DFT results

We ran DFT (r2SCAN) on the (11-20) surface of In4NP3 in P3m1 (6.0 Å film) and found that its EA is 4.32 eV.